crystal & space group & system & functional & remark & result \\
\hline
elemental silicon-I & - & pair made of a substitutional S atom and Ni in an interstitial position (S_Si–Ni_i), charge 0, atom: Si with 1 Ni at 2.29 Å, 3 Si at 2.35 to 2.40 Å and 1 S at 2.37 Å, 2.3 Å from the defect & HSE06 ΔSCF on r2SCAN geometries & such values missed their lab check; one k-point can split like atoms by about 0.3 eV; the frozen core may make Si's shifts 10 to 20% too large & E_B(Si 2p) − E_B(Si 2p, perfect crystal) 0.68 eV \\
GeAsSe & Pnna & Mn in an interstitial position (Mn_i), atoms exchanged with reservoirs of the pure elements & rev-vdW-DF2 with HSE06 band edges & a lower state may be missing; not checked against measurements & E_form (E_F at midgap) 0.76 eV; q minimizing the formation energy E_f(q) at E_F = E_g/2 above the VBM 2 e \\
the reaction Ti(HBr)NBr* → TiNBr* + HBr* on N/Ti-terminated TiN(100) & - & - & rev-vdW-DF2 & this method missed its lab check; freeing the products takes more than this barrier; a reactant or product has no intact minimum & E_TS − E_IS, with the adsorbed reactant as initial state 0.29 eV \\
one Ni atom dissolved in the fluorosilicate dielectric (SiOF) with 7% F & - & charge state +1, averaged over cells & r2SCAN+rVV10 on r2SCAN geometries & not checked against measurements; the glass is a bond-switching model & barrier for 10 Å migration out of its deepest site 0.76 eV \\
reaction HI* → H* + I* on Mo(110) precovered with 2.3 (Cp) per nm² & - & supercell area of 1.75 nm² & harmonic transition-state theory on optB88-vdW//rev-vdW-DF2 & the same calculation in rev-vdW-DF2 missed its lab check on clean surfaces' barriers; any barrier to entering the layer is left out; the saddle is mainly another motion than the bond's breaking & log10(s_r) at 300 °C, with s_r the reactive sticking coefficient without blocking by the layer 0.0 \\
alpha-quartz silicon(IV) oxide & - & pair made of C substituting for Si and F in an interstitial position (C_Si–F_i), spin-polarized, total moment 0 μB at charge state +1 and 1 μB at charge state 0 & HSE & the same atoms are lower as another defect; a lower electronic state was found; it has rearranged away from the named sites; such barriers missed their lab check, and real ones can be far lower & Marcus barrier for electron capture in charge state +1 0.01 eV; Marcus activation energy for hole capture by the defect in charge state 0 0.08 eV \\
bare β-Ga2O3(010) & - & ordered monolayer of the thiol C6H6S (R-SH → RS* + H*, R = phenyl, H* on a surface anion), 3-molecule cell, 4.37 molecules/nm² & rev-vdW-DF2 & not checked against measurements; the uncoated surface has a lower, rebuilt form & monolayer formation energy per molecule from the uncoated substrate and the vapor (negative values favorable) -2.16 eV; area-normalised energy of reaction between the uncoated substrate and the vapour (negative when exothermic) -9.4 eV/nm² \\
the gas-phase ligand exchange SiH3I + AlH3 → SiH4 + AlH2I & - & - & PBE0-D3(BJ)//ωB97X-D3(BJ) & not checked against measurements & ΔH_r(T = 298 K) -75.1 kJ mol⁻¹ \\